Computed values

Within the RPA on formation and cohesion (on PBEsol's orbitals), CaNbN2 (R-3m) is found to have a formation energy by the RPA of -1.19 eV per atom.